Simulation summary

At the MS-B86bl level, Sr4IrRuO8 in Cmmm, no. 65 (remark: doubtful: it includes the strain energy of another functional's geometry) shows an E_mix (ref. Sr2RuO4 and Sr2IrO4, both I4/mmm) of -16.14 meV per atom.